According to HSE06 on r2SCAN geometries, a Zn atom (neighbours O at 1.90, 1.93 and 2.13 Å; nearest metal Ga at 2.75 Å; 1.7 Å from the defect) at an O vacancy (charge +1; the missing O was bonded to 1 In and 2 Zn; nearest metals Zn at 1.7 Å, In at 2.2 Å, Zn at 2.3 Å, Zn at 3.7 Å and In at 4.0 Å) in low-density non-crystalline InGaZnO4 (mass density 5.24 g/cm³) (remark: not checked against measurements; a learned potential made the glass; the isotropic part lacks core polarization; this form is never the stable one in HSE06) has an isotropic HFCC of ⁶⁷Zn of 153 MHz, a zinc-67 principal hyperfine parameter A of smallest magnitude of 144 MHz, a principal value of A(⁶⁷Zn) with the second-largest magnitude of 147 MHz and a ⁶⁷Zn hyperfine coupling Azz (largest-magnitude principal value) of 169 MHz.